First-principles data

formula & space group & functional & result \\
\hline
SrGa2Se4 & Cccm & r2SCAN+rVV10 & calculated least direct gap 2.28 eV \\
Cr₂TeO₆ & P4₂/mnm & r2SCAN+U & calculated least direct gap 2.15 eV; calculated band gap with spin-orbit coupling 2.16 eV \\
KAlSiO4 & P31c & r²SCAN & calculated least direct gap 5.22 eV \\
RhBr3 & C2/m & r2SCAN+rVV10 & calculated least direct gap 1.55 eV \\
RbNbO(AsO₄)Cl & P4/nmm & r²SCAN & calculated least direct gap 3.77 eV \\
LaIrO₃ & Pnma & r²SCAN & calculated least direct gap 1.10 eV; calculated band gap with spin-orbit coupling 1.02 eV \\
Mn₂TiS₆ & P3̄m1 & r2SCAN+rVV10 & calculated least direct gap 0.60 eV \\
MgS2O6F2 & P-3 & r2SCAN+rVV10 & calculated least direct gap 7.33 eV \\
SrMo₃O₆(PO₄)₂ & P2₁/m & r2SCAN+U & calculated least direct gap 1.93 eV \\
Y₂GeO₅ (yttrium oxyorthogermanate) & P2₁/c & r²SCAN & calculated least direct gap 4.63 eV \\
Mg₄B₆O₁₂S & I4̄3m & r²SCAN & calculated least direct gap 6.44 eV \\
CdAl₂Cl₈ & Pc & r2SCAN+rVV10 & calculated least direct gap 4.58 eV \\